monoclinic lutetium dicarbide (LuC2) in C2/m, no. 12
functional: GGA-PBEsol
DOS near EF (about ±0.2 eV): 0.107 states/eV per atom
modulus of rigidity (Hill average): 64.60 GPa
modulus of elasticity (Hill average): 165.9 GPa
polycrystalline Poisson's ratio ν (Hill average): 0.284
aggregate compressional wave velocity VP: 4.820 km s⁻¹
shear sound speed (polycrystalline): 2.646 km s⁻¹

tetragonal Ag3Sn2Sb in P4/mmm, no. 123, constrained to the Cu3Sn2Sb lattice
functional: rSCAN
remark: doubtful
DOS near EF (about ±0.2 eV): 0.340 states/eV per atom

monoclinic Ti2Al2C3 in C2/m, no. 12, constrained to the Hf2Al2C3 lattice
functional: OFR2
DOS near EF (about ±0.2 eV): 0.492 states/eV per atom

hexagonal Ca2In in P-62m, no. 189
functional: optB88-vdW
remark: doubtful
DOS near EF (about ±0.2 eV): 0.611 states/eV per atom

rhombohedral Co2AgSn4 in R-3m, no. 166
functional: LAK
DOS near EF (about ±0.2 eV): 0.494 states/eV per atom

trigonal Mo3CrAl2C2 in P3m1, no. 156, strained +6.75% in shear between [1-100] and [11-20]
functional: TPSS
DOS near EF (about ±0.2 eV): 0.689 states/eV per atom

monoclinic ZrSnSe4 in P2/m, no. 10
functional: rev-vdW-DF2
DOS near EF (about ±0.2 eV): 0.291 states/eV per atom

rhombohedral BiVCl6 in R-3, no. 148
functional: AM05
DOS near EF (about ±0.2 eV): 0.742 states/eV per atom
spin polarization P close to the Fermi level: 100 %
largest single-site spin moment (m_max): 1.695 Bohr magnetons

trigonal Ni2AgCuSn4 in P-3m1, no. 164
functional: LAK
DOS near EF (about ±0.2 eV): 0.378 states/eV per atom

trigonal In2B2P3As in P3m1, no. 156
functional: DFT-LDA
remark: doubtful
DOS near EF (about ±0.2 eV): 0.407 states/eV per atom

tetragonal Ca5Cd4Al in P4/mmm, no. 123
functional: rev-vdW-DF2
remark: doubtful
DOS near EF (about ±0.2 eV): 0.624 states/eV per atom

monoclinic CoPd2 in C2/m, no. 12, non-spin-polarized
functional: r2SCAN-L
DOS near EF (about ±0.2 eV): 2.376 states/eV per atom

hexagonal TaCuSi in P63/mmc, no. 194
functional: OFR2
DOS near EF (about ±0.2 eV): 0.302 states/eV per atom

Hf3VRh4 in I4/mmm
functional: r2SCAN meta-GGA
DOS near EF (about ±0.2 eV): 0.793 states/eV per atom
spin polarization P close to the Fermi level: 45.06 %
largest single-site spin moment (m_max): 2.377 Bohr magnetons

cubic Ni2CuSn in Fm-3m, no. 225, biaxial ε∥ = -3%, (111) plane
functional: SG4
DOS near EF (about ±0.2 eV): 0.515 states/eV per atom
average vF: 6.345 10⁵ m/s
total energy per atom referenced to zero strain: 25.68 meV atom⁻¹
mean in-plane normal stress in the tension-positive convention: -10.76 GPa

TiMoReS6 in Cm
functional: r2SCAN+D3(BJ)
DOS near EF (about ±0.2 eV): 0.171 states/eV per atom

cubic Mn6FeGaO2 in Fm-3m, no. 225
functional: r2SCAN meta-GGA
DOS near EF (about ±0.2 eV): 0.445 states/eV per atom
spin polarization P close to the Fermi level: -43.55 %
modulus of rigidity (Hill average): 56.84 GPa
modulus of elasticity (Hill average): 135.2 GPa
c11: 131.2 GPa
c12: 43.14 GPa

Sc4PtNi2Al in R-3m, -1.5% biaxial strain in the (0001) plane
functional: r2SCAN meta-GGA
DOS near EF (about ±0.2 eV): 0.609 states/eV per atom
total energy per atom referenced to zero strain: 4.732 meV atom⁻¹
mean in-plane normal stress in the tension-positive convention: -2.973 GPa

tetragonal BaPdRuGe2 in I-4m2, no. 119
functional: OFR2
DOS near EF (about ±0.2 eV): 0.312 states/eV per atom

tetragonal TiMoPt4Ag2 in P-4m2, no. 115
functional: OFR2
DOS near EF (about ±0.2 eV): 0.691 states/eV per atom
spin polarization P close to the Fermi level: 49.75 %
largest single-site spin moment (m_max): 2.220 Bohr magnetons

YPd5Al2 in I4/mmm, at 20 GPa
functional: r2SCAN meta-GGA
DOS near EF (about ±0.2 eV): 0.226 states/eV per atom

monoclinic Mo2HfSe6 in C2/m, no. 12
functional: rev-vdW-DF2
DOS near EF (about ±0.2 eV): 0.289 states/eV per atom

MnFePb2 in P4/mmm
functional: WC
DOS near EF (about ±0.2 eV): 0.961 states/eV per atom
average vF: 3.302 10⁵ m/s
spin polarization P close to the Fermi level: -56.89 %
largest single-site spin moment (m_max): 3.455 Bohr magnetons

CdGa3 in Cmmm, +2% uniaxial strain along [010]
functional: GGA-PBEsol
DOS near EF (about ±0.2 eV): 0.349 states/eV per atom
average vF: 12.02 10⁵ m/s
uniaxial normal stress (compression negative): 1.301 GPa